DFT results

- In2MnZnF6 (space group Fm-3m): DFT-HSE06 theoretical band gap 3.8 eV
- W3VSe4Te4 (space group Pmm2): DFT-HSE06 theoretical band gap 0.0 eV
- monoclinic WNbTa4 (space group C2/m, #12), +0.8% biaxial strain in the (010) plane: DFT-HSE06 theoretical band gap 0.0 eV
- MgCd2Zn2O5 (space group R3m), +1% biaxial strain in the (10-10) plane: HISS theoretical band gap 2.6 eV
- orthorhombic Ga4In2PtPdLa2 (space group C222, #21): r²SCAN+D3(BJ) theoretical band gap 0.0 eV
- cubic VAg3Te4 (space group P-43m, #215), -1% biaxial strain in the (110) plane: HISS (remark: doubtful: the k-points may have missed a band edge, or a crossing of bands) theoretical band gap 1.4 eV
- rhombohedral Pt4SrO8 (space group R-3m, #166): rMS-RPBEl theoretical band gap 0.0 eV
- TaW2MoP4 (space group C2): HSE12s theoretical band gap 0.0 eV